DFT results

formula	system	theory	remark	Zr 3d binding energy shift relative to defect-free bulk in the initial-state approximation (single atom 2.6 Å from the defect centre) [eV]	initial-state chemical shift of the Zr 3d binding energy with respect to the defect-free host, averaged over 2 atoms located 2.7 Å from the center of the defect [eV]	Zr 3d binding energy shift relative to defect-free bulk in the initial-state approximation (single atom 3.8 Å from the defect centre) [eV]	Zr 3d binding energy shift relative to defect-free bulk in the initial-state approximation (single atom 4.1 Å from the defect centre) [eV]
baddeleyite (ZrO2)	(V_O + Ta_Zr) complex, net charge +1, at the O lattice position having 4 Zr atoms 2.15 to 2.27 Å away	r²SCAN	such values missed their lab check, which had only other elements	-0.13	0.01	0.23	0.24